DFT results

| Crystal | Symmetry | System | Theory | Result | measured |
|---|---|---|---|---|---|
| CsLiCd₂Bi₂ | P3̄m1 | temperature: 300, doping: 20 | scattering in proportion to the density of states in r²SCAN with spin-orbit coupling | Seebeck coefficient at 300 K and an electron concentration of 10²⁰ cm⁻³ with a scattering rate proportional to the density of states -11 uV/K; p-type Seebeck coefficient S (10²⁰ cm⁻³, 300 K, DOS-proportional scattering) 61 uV/K | - |
| Na₂Ge₂O₅ (sodium digermanate) | P4/nmm | - | DFT (r2SCAN) | ΔEf -1.88 eV atom⁻¹ | - |
| LaRhIn5 | P4/mmm | - | DFT (PBEsol) | intrinsic (phonon-limited) resistivity along the easy transport direction at 300 K 11.39 μΩ-cm; ρ_max/ρ_min over crystal directions 1.45; ρ(300 K) for 8 nm × 8 nm wire 26.9 μΩ-cm | - |
| RuCu₄Al₇ | R3̄m | compare: mixture | PBEsol against the same mixture | E(compound) − E(competing-phase mixture) in PBEsol 42 meV per atom | - |
| PtHgCd | Pmmm | - | linear response in r²SCAN | e-ph coupling parameter λ from the r²SCAN meta-GGA 0.33 | - |
| RhP (rhodium monophosphide) | Pnma | - | DFT (r2SCAN) | calculated electronic band gap 0.00 eV | RhP (phase not stated): band gap = 0 eV (a metal, no gap) |
| BaSnP₂Se₆ | P2₁ | - | hybrid DFT (HSE06) | calculated electronic band gap 2.78 eV | - |
| MgHfWO6 | P312 | - | DFT (r2SCAN) | calculated smallest direct gap 3.22 eV | - |
| ScIr₂B₂ | P3₁ | - | DFT (r2SCAN) | net magnetization 0.00 μ_B/atom | - |
| NaSb | P4/mmm | - | DFT (r2SCAN) | intermediate-to-maximum principal plasma frequency ratio 1 | - |
| NpS₂ | Fm3̄m | - | r²SCAN, Reuss's bound at 300 K | BR (300 K, r2SCAN) 90 GPa | - |
| CdInAsS | R3m | - | GW (G₀W₀@r²SCAN) | calculated electronic band gap 1.04 eV | - |
| SrNiH₃ | Pm3̄m | - | DFT (PBEsol) | intrinsic (phonon-limited) resistivity along the easy transport direction at 300 K 5.17 μΩ-cm; ρ_max/ρ_min over crystal directions 1.00; ρ(300 K) for 8 nm × 8 nm wire 8.7 μΩ-cm; weight resistivity due to phonon scattering (T = 300 K) 26.3 μΩ cm g/cm³ | - |
| LiMn₂Ni₂P₁₂ | P2₁/m | - | DFT (r2SCAN) | cell volume per atom 14.0 Å3/atom | - |
| Sc₂Hf₂N₂S₃ | R3̄m | - | DFT (r2SCAN) | net magnetization 0.00 μ_B/atom | - |
| LiScTe₂ | R3̄m | - | r²SCAN+rVV10 | crystallographic density Dx 4.95 g/cc; energy relative to the most stable decomposition products 16 meV per atom; E_coh 4.09 eV atom⁻¹ | - |